Simulation summary

| Compound | Symmetry | System | Functional | Mean nearest-neighbour distance [Å] | Separation of the film's two opposite outermost atomic planes [Å] | Closest atom–atom distance [Å] |
|---|---|---|---|---|---|---|
| rhombohedral sodium bismuth disulfide (NaBiS$_{2}$) | R-3m, no. 166 | (11-20) surface, 8.1 Å slab | r²SCAN | 2.619 | 6.052 | 2.559 |
| Zn2SeTe | P3m1 | (11-20) surface, 4.1 Å film | GGA-PBEsol | 2.418 | 2.770 | 2.366 |
| δ-tungsten mononitride(11-20) surface | - | 7.1 Å slab | LDA | 2.101 | 5.483 | 2.056 |
| tetragonal SnPb$_{2}$CGe$_{2}$(100) surface | I-4m2, no. 119 | 6.2 Å slab | GGA-PBEsol | 2.400 | 5.352 | 1.275 |
| monoclinic InGaAlBSb$_{4}$(010) surface | Cm, no. 8 | 6.4 Å slab | GGA-PBE | 2.501 | 5.094 | 2.249 |
| rhombohedral ordered Cd$_{0.5}$Zn$_{0.5}$Te(11-20) surface | R3m, no. 160 | 4.5 Å slab | GGA-PBE | 2.653 | 2.948 | 2.597 |
| tetragonal VTaC$_{2}$(110) surface | P4/mmm, no. 123 | 4.3 Å slab | GGA-PBEsol | 2.057 | 2.181 | 2.009 |
| orthorhombic In$_{5}$N$_{2}$P$_{3}$(100) surface | Imm2, no. 44 | 3.9 Å slab | GGA-PBEsol | 2.239 | 3.382 | 2.065 |